Task: estimate the WC result for HfO4Si (Cmmm).
Answer: hole effective mass (harmonic mean over directions) 1.796 m_0

Task: estimate the MEAM (force field) result for CoNi3 (Cmmm) (remark: without LO-TO splitting).
Answer: highest phonon wavenumber at q = 0 (without LO–TO splitting) 316 cm^-1

Q: What does optB88-vdW give for B4FePt3 (Pm)?
A: The DOS near E_F (about ±0.2 eV) is 0.344 states/eV per atom, the electron spin polarization in an energy window around E_F is -0.35 % and the maximum local spin moment is 0.761 Bohr magnetons.

Task: estimate the PBE+U result for BaMnO6SrW (F-43m).
Answer: maximum local spin moment 4.436 Bohr magnetons

Q: What does DFT (PBEsol) give for As2CaGaLi (P3m1)?
A: The average volume per atom is 20.8 Å3/atom.

Q: What does DFT-LDA give for Cd7S6Se (R3m)?
A: The CBM effective mass is 0.08 m_0.

Q: What does DFT (PBE) give for CHf3N3Ti (I4mm)?
A: The crystal density is 11.45 g/cm^3, the mean distance to the closest neighbouring atom is 2.224 angstrom, the cell parameter a is 4.522 angstrom, the lattice constant c is 9.039 angstrom and the mean distance d_avg of the 6 nearest atoms from the Ti site is 2.257 angstrom.

Q: What does DFT (PBE) give for BLiS2 (I-42d)?
A: The average volume per atom is 14.9 Å3/atom.

Q: What does DFT (PBEsol) give for Al5As4InP2 (Pmm2) (biaxial ε_∥ = -1.2%, (010) plane)?
A: The average volume per atom is 22.5 Å3/atom.

Task: estimate the DFT (PBE) result for AsMn2Na2Sb (P4mm).
Answer: magnetization M 0.00 μB/atom

Task: estimate the revPBE result for cubic O2Zr (Fm-3m).
Answer: hole effective mass (harmonic mean over directions) 0.712 m_0

Task: estimate the SevenNet-0 (machine-learned potential) result for Ag2NiSn (Pmm2).
Answer: G_H 12.83 GPa and Young's modulus E in the Hill approximation 36.05 GPa